Calculations on orthorhombic Mg₃WN₃ (Cmcm) with r²SCAN yield a bulk modulus K of 146 GPa.

Calculations on KNaLiPS4 (I-4) with r²SCAN yield a bulk modulus K of 29 GPa.

Calculations on Au2Pb (Fd-3m) with r²SCAN yield a bulk modulus K of 96 GPa.

Calculations on BaY2ZnO5 (Pnma) with r²SCAN yield a bulk modulus K of 138 GPa.